Simulation summary

compound; system; theory; remark; apparent activation energy relative to the separated reactants [eV]; energy barrier with respect to the adsorbed state [eV]
amorphous SiO2 with 4.1 OH per nm²; "reaction [C2H2N3]* + Mo(CO)6 → [C2H2N3]Mo(CO)5* + CO at a full inhibitor layer of 1,2,4-triazole (bound by triazole + OH* → C2H2N3* + H2O; 3.4 per nm²), less one molecule per cell,, 1.45 nm² cell"; rev-vdW-DF2//r²SCAN+rVV10; "not checked against measurements; from a constrained structure, not a true saddle; one patch of a glass that a learned potential made; the slab has a lower form"; 0.77; 1.33